DFT results

DFT (LDA) gives tetragonal AlInCu2Se4 (I-4) (under biaxial strain of +1.5% in the (001) plane) (remark: without LO-TO splitting) a highest-frequency Γ mode without LO–TO splitting of 342 cm⁻¹.

DFT-PBEsol predicts that L10 PtV (remark: without LO-TO splitting) has a highest-frequency Γ mode without LO–TO splitting of 231 cm⁻¹.

DFT (LDA) gives beta-ZrSi (Cmcm) (remark: without LO-TO splitting) a highest-frequency Γ mode without LO–TO splitting of 413 cm⁻¹.

DFT-PBEsol predicts that tetragonal Sn4AuPt (P4/mmm) (remark: without LO-TO splitting) has a highest-frequency Γ mode without LO–TO splitting of 158 cm⁻¹.